Computed values

* CaFe2SiP (I4mm): PBEsol+DMFT largest lasting moment of a d shell in the paramagnet 0.314 μB, largest instantaneous moment of a d shell 1.682 μB, mass enhancement of the quasiparticles 1.420
* wolframite-type NiMoO4 (P2/c), Pt substituting for Mo, 1 in 4: PBEsol+DMFT largest lasting moment of a d shell in the paramagnet 1.512 μB, largest instantaneous moment of a d shell 1.699 μB
* Rb4CuSi2O7 (P-1): PBEsol+DMFT largest lasting moment of a d shell in the paramagnet 0.814 μB, largest instantaneous moment of a d shell 0.921 μB
* molybdenum iron boride (Mo2FeB2) (P4/mbm), C substituting for B, on 1 of 12 sublattice sites: PBEsol+DMFT largest lasting moment of a d shell in the paramagnet 1.593 μB, largest instantaneous moment of a d shell 2.194 μB
* Ni2H (P-3m1), neutral C in an interstitial position, supercell size: 27 atoms: PBEsol+DMFT largest lasting moment of a d shell in the paramagnet 0.159 μB, largest instantaneous moment of a d shell 1.020 μB
* LiTiSi2O6 pyroxene: PBEsol+DMFT largest lasting moment of a d shell in the paramagnet 0.940 μB, largest instantaneous moment of a d shell 1.325 μB
* VSe2 (P-6m2): PBEsol+DMFT largest lasting moment of a d shell in the paramagnet 0.658 μB, largest instantaneous moment of a d shell 1.900 μB
* TiMoAlN (P-3m1), Cl substituting for N (next to 6 Mo), on 1 of 8 sublattice sites: PBEsol+DMFT largest lasting moment of a d shell in the paramagnet 0.159 μB, largest instantaneous moment of a d shell 1.774 μB
* TiAu2 (P4/nmm): PBEsol+DMFT largest lasting moment of a d shell in the paramagnet 0.116 μB, largest instantaneous moment of a d shell 1.656 μB, mass enhancement of the quasiparticles 1.140
* CaCdCu4O6 (Pmm2): PBEsol+DMFT largest lasting moment of a d shell in the paramagnet 0.834 μB, largest instantaneous moment of a d shell 0.936 μB
* Pt2Ni(001) surface (I41/amd), 5.7 Å slab: PBEsol+DMFT largest lasting moment of a d shell in the paramagnet 0.600 μB, largest instantaneous moment of a d shell 1.083 μB, mass enhancement of the quasiparticles 1.612
* Co2PtAl3, slab cut parallel to the (110) plane, approximately 8 Å thick, indexed in the ordered unit cell, with Ga on the outermost Al sites: PBEsol+DMFT largest lasting moment of a d shell in the paramagnet 0.543 μB, largest instantaneous moment of a d shell 1.458 μB, mass enhancement of the quasiparticles 1.730
* tetragonal barium tungstate, Ni substituting for W, on 1 of 8 sublattice sites: PBEsol+DMFT largest lasting moment of a d shell in the paramagnet 0.000 μB, largest instantaneous moment of a d shell 1.291 μB
* Nb2AlCo5 (C222): PBEsol+DMFT largest lasting moment of a d shell in the paramagnet 0.586 μB, largest instantaneous moment of a d shell 1.738 μB, mass enhancement of the quasiparticles 1.650
* FeCo2Ge2 (Pmma), Sb substituting for Ge (9-fold site), dopant: Sb, 12.5%: PBEsol+DMFT largest lasting moment of a d shell in the paramagnet 2.029 μB, largest instantaneous moment of a d shell 2.418 μB
* MnPt14Pd (P4/mmm), neutral Pt vacancy (site 2 of 5), supercell size: 32 atoms: PBEsol+DMFT largest lasting moment of a d shell in the paramagnet 4.016 μB, largest instantaneous moment of a d shell 4.106 μB
* Sr2NiO3Cl (P4/nmm), (100) surface, 7.6 Å film: PBEsol+DMFT largest lasting moment of a d shell in the paramagnet 0.997 μB, largest instantaneous moment of a d shell 1.474 μB, mass enhancement of the quasiparticles 3.402
* MnFe4(0001) surface (R-3m), 12.1 Å slab: PBEsol+DMFT largest lasting moment of a d shell in the paramagnet 2.493 μB, largest instantaneous moment of a d shell 2.922 μB
* Li5CuO4 (P-1): PBEsol+DMFT largest lasting moment of a d shell in the paramagnet 0.011 μB, largest instantaneous moment of a d shell 0.811 μB
* monoclinic Cu2SiS3, Cr substituting for Cu (site 1 of 2), dopant: Cr, 25%: PBEsol+DMFT largest lasting moment of a d shell in the paramagnet 4.688 μB, largest instantaneous moment of a d shell 4.723 μB
* RuCo3CuAl3 (P4mm): PBEsol+DMFT largest lasting moment of a d shell in the paramagnet 1.221 μB, largest instantaneous moment of a d shell 1.714 μB
* Li3Cu2O4 (C2/m): PBEsol+DMFT largest lasting moment of a d shell in the paramagnet 0.397 μB, largest instantaneous moment of a d shell 0.871 μB, mass enhancement of the quasiparticles 2.124
* orthorhombic MnAl6: PBEsol+DMFT largest lasting moment of a d shell in the paramagnet 0.209 μB, largest instantaneous moment of a d shell 1.889 μB
* ZrNiCu4 (F-43m), vanadium substituting for Zr, dopant: V, 25%: PBEsol+DMFT largest lasting moment of a d shell in the paramagnet 1.423 μB, largest instantaneous moment of a d shell 2.466 μB
* AlB2-type manganese diboride: PBEsol+DMFT (remark: not the ground state) largest lasting moment of a d shell in the paramagnet 1.864 μB, largest instantaneous moment of a d shell 2.537 μB
* MnFe7 (I4/mmm), Cd substituting for Mn, on 1 of 4 sublattice sites: PBEsol+DMFT largest lasting moment of a d shell in the paramagnet 3.100 μB, largest instantaneous moment of a d shell 3.391 μB
* Co3Pd, slab cut parallel to the (0001) plane, thickness of about 8 Å, with substitution of the outermost Pd by Ni: PBEsol+DMFT largest lasting moment of a d shell in the paramagnet 1.421 μB, largest instantaneous moment of a d shell 1.821 μB, mass enhancement of the quasiparticles 3.560
* Ba2ScRuO6 (Fm-3m), neutral native Sc interstitial, supercell size: 30 atoms: PBEsol+DMFT (remark: not the ground state) largest lasting moment of a d shell in the paramagnet 2.353 μB, largest instantaneous moment of a d shell 2.665 μB
* SmCoSb2 (P4/nmm), neutral Co vacancy, supercell size: 32 atoms: PBEsol+DMFT largest lasting moment of a d shell in the paramagnet 0.595 μB, largest instantaneous moment of a d shell 1.465 μB
* half-Heusler MgNiSb, Cd substituting for Mg, on 1 of 8 sublattice sites: PBEsol+DMFT largest lasting moment of a d shell in the paramagnet 0.047 μB, largest instantaneous moment of a d shell 0.907 μB
* Hf3RhAu2Al3 (P-62m): PBEsol+DMFT largest lasting moment of a d shell in the paramagnet 0.000 μB, largest instantaneous moment of a d shell 1.172 μB, mass enhancement of the quasiparticles 1.007
* Li2TaNbO6 (Pmm2), neutral O vacancy (next to 2 Li, 1 Nb and 1 Ta), 40-atom cell: PBEsol+DMFT largest lasting moment of a d shell in the paramagnet 0.485 μB, largest instantaneous moment of a d shell 1.481 μB